r2SCAN predicts that Mg3ScZr3 [P63/m] has an ε′(633 nm) of -0.47 and an imaginary dielectric function ε2(633 nm) of 26.

r2SCAN predicts that CrCuS4Zr [P2/m] has a mean Bader charge on copper atoms of 0.68 e, a mean Bader charge on chromium atoms of 1.37 e, a mean Bader charge on zirconium atoms of 2.15 e and a mean Bader charge on sulfur atoms of -1.05 e.